DFT results

Q: What does HSE06+D3(BJ) give for Mo_Al near the amorphous Al₂O₃/MoS₂ monolayer heterointerface (distance to interface 1 = 2.9 Å, in a-Al₂O₃, O coordination number 4) (remark: one site in one model; this method missed its lab check)?
A: The Fermi contact coupling of 95Mo at the atom carrying the most spin, charge state +2 is 100.2 MHz.

Task: estimate the HSE06+D3(BJ) result for H_i near the a-SiO₂/1L-MoS₂ interface (ML MoS₂, d = 0.4 Å from interface 1, coordinated by 1 O for q = +1 and by 1 S for q = -1) (remark: one site in one model; this method missed its lab check).
Answer: Fermi contact coupling of 95Mo at the atom carrying the most spin, charge state 0 39.2 MHz